{"formula": "cubic BN (F-43m) with Si on 1.56% of the N sites (1.3×10²¹ cm⁻³)", "case": "periodic array of neutral dopants, at the undoped r2SCAN lattice, site symmetry 3m, no spin-orbit coupling", "xc": "HSE06 on r²SCAN geometries", "remark": "not checked against measurements; another form is close in energy, and other methods may prefer it", "silicon character of the conduction band edge [%]": 2.1, "minority-minus-majority spin splitting of the conduction band minimum (CBM) [eV]": 0.018}